Computed values

Task: estimate the a collision-limit estimate on CCSD(T)//PBE0-D3(BJ) with Lindemann falloff result for the gas-phase reaction Al(N(CH3)2)2Cl → Al(N(CH3)2)2 + Cl (remark: not checked against measurements).
Answer: log10 of an upper bound on the rate constant in s⁻¹ (300 °C, in 100 Pa of N2) -28.9

Task: estimate the r2SCAN result for a Zn atom (bonded to 4 O at 1.97 to 2.10 Å) in low-density a-InGaZnO₄ model with ρ = 5.53 g·cm⁻³ (sample 8, generated by quenching, no defect introduced) (remark: such values missed their lab check; a learned potential made the glass).
Answer: quadrupole coupling C_Q of ⁶⁷Zn 18.9 MHz and field-gradient asymmetry η 0.65

Task: estimate the ωB97M-V//PBE0-D3(BJ) result for gaseous Co(Me-amd)2 (Me-amd: N,N'-dimethylacetamidinato) (remark: a ground state's spin is unsure).
Answer: ground-state spin multiplicity 4

Task: estimate the ωB97M-V//ωB97X-D3(BJ) result for the gas-phase dissociative ionization e⁻ + InMe(OH) → InMe⁺ + OH + 2 e⁻ (remark: not checked against measurements).
Answer: thermochemical threshold energy at 0 K 9.84 eV

Task: estimate the r2SCAN result for W diffusing by the vacancy mechanism in Mo₂C (Pbcn) (Mo-site substitution plus Mo vacancy, a < c < b cell convention) (remark: not checked against measurements; activation energies built on it missed their lab check).
Answer: migration barrier (within the (010) plane) 2.71 eV, upper bound on the migration barrier (in all three dimensions) 3.17 eV and top of the highest hop in which the guest moves (above the lowest guest-vacancy pair) 2.71 eV

Q: What does binary-encounter-Bethe (BEB) theory on Hartree-Fock orbitals with an ωB97M-V threshold give for gaseous SiF2ClBr (name: bromochlorodifluorosilane) (remark: not checked against measurements)?
A: The peak total electron-impact ionization cross section is 10.1 Å² and the electron energy at the peak of the ionization cross section is 82 eV.

Task: estimate the r2SCAN+rVV10 result for the reaction [C5H6O2]H* + Hf(NMe2)4 → [C5H6O2]Hf(NMe2)3* + HNMe2 (Hf(NMe2)4 = tetrakis(dimethylamido)hafnium) at a full inhibitor layer of acetylacetone (enol) (bound by Hacac → C5H7O2* + ½ H2; 2.5 per nm²) on bare Ru(0001) (1.57 nm² cell) (remark: not checked against measurements).
Answer: transition-state energy (relative to the separated reactants) -0.18 eV, activation barrier (from the adsorbed state) 0.80 eV, reaction energy (from the separated reactants to the adsorbed products) -1.59 eV and reaction energy (from the separated reactants to the separated products) -0.90 eV

Task: estimate the HSE06 ΔSCF on r2SCAN+rVV10 geometries result for a surface O atom (bonded to H and Si, and to Hf of the adsorbate; 0.2 Å below the adsorbate-free surface's top heavy atom) beside intact adsorbed HfF4 on dried a-SiO₂ slab with a free OH coverage of 1.4 nm⁻² and strained Si exposed at the surface (surface coverage 0.69 nm⁻²) (remark: its lab check passed, but had no case like this; one small patch, and a learned potential made the glass; the surface is metastable, as it has a lower form; partly dissociated, with a bond stretched by over 18%; at best metastable, as a reacted form is lower).
Answer: core-level O 1s binding energy (from the vacuum level of the adsorbate-free surface, calibrated to one measured line) 539.78 eV and core-level O 1s binding-energy shift (relative to the substrate's own line) 1.63 eV

Q: What does r2SCAN give for Sn-doped Si₃Ge (P-4m2, 6.25% of Ge sites substituted, 7.5×10²⁰ cm⁻³) (ordered alloy phase, periodic dopants in the neutral charge state, undoped r2SCAN lattice vectors, spin-orbit effects omitted) (remark: the same calculation in HSE06 missed its lab check)?
A: The calculated change in the band gap on doping (between the host-like band edges) is -0.030 eV.

Task: estimate the PBE0-D3(BJ)//ωB97X-D3(BJ) result for dissociative electron attachment to gas-phase SbH₃ yielding H⁻ and SbH₂ (remark: not checked against measurements).
Answer: thermochemical threshold energy at 0 K 2.13 eV

Q: What does r2SCAN give for diffusion of the interstitial H along the Σ19 (331)[1-10] symmetric tilt grain boundary in diamond-cubic Si (Q = 0) (remark: not checked against measurements)?
A: The migration barrier (along [1-10]) is 0.52 eV, the migration barrier (along [11-6]) is 0.65 eV, the migration barrier in the easiest direction minus the bulk's is 0.13 eV and the migration barrier in the easiest direction minus the bulk's, plus the segregation energy is -0.31 eV.

Task: estimate the r2SCAN + T-matrix and Boltzmann transport result for substitutional Re on the Ge site (Re_Ge) in zincblende Ge₀.₅Si₀.₅ (ordered structure, -1 charge state, defect concentration 1×10²⁰ cm⁻³, electron-phonon scattering neglected) (remark: this method missed its lab check on dopants that give free carriers; the real, disordered material conducts heat much less well).
Answer: mean phonon-defect scattering rate (0.5 THz) 0.031 ns⁻¹, mean phonon-defect scattering rate (1 THz) 0.57 ns⁻¹, mean phonon-defect scattering rate (1.5 THz) 4.1 ns⁻¹, mean phonon-defect scattering rate (2 THz) 34 ns⁻¹, mean phonon-defect scattering rate (3 THz) 78 ns⁻¹ and mean phonon-defect scattering rate (4 THz) 42 ns⁻¹

Task: estimate the TASK result for an O vacancy near the interface of amorphous HfO₂ on monolayer WSe₂ (layer: amorphous HfO₂, distance from interface 2: 4.2 Å, bonded atoms: 3 Hf) (remark: one site in one model; one charge is only metastable; not converged with the cell's size; the same calculation in HSE06 missed its lab check).
Answer: transition level above valence band of monolayer WSe2 (+1/0) 1.51 eV

Task: estimate the rev-vdW-DF2 result for the band of the C-H stretch of CH3 bonded to N (mixed with the symmetric C-H stretch of CH3 bonded to Si; the 2nd highest in wavenumber of 3 such; one mode per cell) at the reacting site after the step SiMe3(NMe2) → SiMe3* + NMe2* on clean (1̄11) surface of HfO₂ in the monoclinic phase (slab model with a cell area of 1.3 nm²) (remark: not checked against measurements; the product may have lower forms).
Answer: infrared intensity (per cell, field normal to the surface) 16 km/mol

Q: What does RPBE//rev-vdW-DF2 give for the reaction Al(CH3CH(CH2)CH3)2(Cp)* → Al(CH3CH(CH2)CH3)2* + (Cp)* on Al-terminated RuAl(100) (remark: no saddle, and the path may rise further; the reactant is unbound in this method, so this means little)?
A: The energy of the proposed path's top above the adsorbed reactant is 0.04 eV.

Q: What does RPBE//rev-vdW-DF2 give for breakdown of C₂H₅ already adsorbed on tungsten (110) into CH₃* and CH₂* (remark: not checked against measurements)?
A: The reaction energy (each species adsorbed separately) is -0.50 eV.